Calculated properties

According to DFT (r2SCAN), CsLuW₂O₈ (P3̄m1, no. 164) has an E_f of -2.73 eV atom⁻¹.
At the DFT (r2SCAN) level, Ag₂NbSbO₆(011̄8) surface (R3̄, no. 148) shows a surface formation energy of 0.98 J/m2.
At the DFT (r2SCAN) level, Rb₆CaF₈ (Fm3̄m, no. 225) shows a shear modulus of 14 GPa and an elastic modulus of 37 GPa.
According to r²SCAN+rVV10, the (0001) surface of Sc2Ti5Ge2N10 (P-3m1) has a WF of 5.24 eV.
At the hybrid DFT (HSE06) level, CuPt-ordered In2AsP (R3m) shows a theoretical electronic band gap of 0.83 eV.
According to DFT (r2SCAN), WC-type VN(112̄1) surface (P6̄m2, no. 187) has a WF of 3.27 eV. When VN (Fm-3m) is measured, the work function is 3.56 eV.
According to r²SCAN+rVV10, harmonic, Na₂SnGeBr₆ (R3, no. 146) has a r2SCAN-calculated lowest optical vibrational frequency at Γ (minus sign for imaginary modes) of 27 cm-1, a r2SCAN frequency of the highest-lying Γ phonon before the LO-TO correction of 201 cm-1, a lowest wavenumber of the cell-doubling phonons calculated with r2SCAN (negative if imaginary) of 12 cm-1, a most negative vibrational frequency with the r2SCAN meta-GGA (0 if all frequencies are real) of 0 cm-1, a highest phonon frequency calculated with r2SCAN of 214 cm-1 and a mean phonon wavenumber at the r²SCAN level of 101 cm-1.
According to r²SCAN0, pyrite-type SiO₂ has a high-frequency relative permittivity of 3.51, a wavenumber of the lowest optical phonon at the Γ point of 360 cm-1 and a frequency of the highest optical mode at the Γ point (LO–TO splitting included) of 1023 cm-1. Measurements on SiO2 (α-quartz, P3121) find an electronic permittivity of 2.4.
According to hybrid DFT (HSE06), Be₅Si₂N₆ (C2/c, no. 15) has a theoretical minimum direct band gap of 6.44 eV, a mass per unit volume of 3.07 g/cm3 and an energy relative to the most stable decomposition products of 39 meV atom⁻¹.
According to Meep, on r²SCAN with the gap of G₀W₀@r²SCAN, Hf3CoRh2Bi3 (Imm2) (gap: G0W0, wavelength: 365, period: 100, width: 30, height: 150) has an extinction ratio of the wire-grid polariser at a wavelength of 365 nm of 51.7 dB and a transmission of the wire grid at 365 nm of 59 %.
According to r²SCAN+D4, Tm(OH)₂Cl (Pnma, no. 62) has a κL along a at 300 K (BTE, r2SCAN) of 2.23 W/mK, a κph(300 K) parallel to b from the Peierls–Boltzmann equation at the r²SCAN level of 8.58 W/mK, a lattice thermal conductivity along the c axis at 300 K (BTE, r2SCAN) of 4.86 W/mK, a τ_4ph⁻¹/τ_tot⁻¹ for heat-carrying modes (r2SCAN-BTE, T = 300 K) of 10.0 %, a Λ50 at 300 K (phonon BTE, r2SCAN) of 22.8 nm and a lattice contribution to the thermal conductivity at 300 K (directional average, single isotope per element, r2SCAN + BTE) of 5.29 W/mK.
According to hybrid DFT (HSE06), AsTeSe₂ (P1, no. 1) has a min[E_CB2(k) − E_CB1(k)] for k near the CBM (HSE06, up to 5 eV) of 0.44 eV, a HSE06 mean effective mass m* of the heavier charge carrier of 0.63 m0 and a HSE06 contrast between electron and hole directions of 9.6.